DFT results

Q: What does HSE06 give for tantalum on the germanium site (TaGe) in zinc-blende Ge₀.₅Si₀.₅ (remark: unreliable, as a larger cell changes the relaxation energy greatly)?
A: The mean phonon energy (electron capture at charge 0) is 32 meV.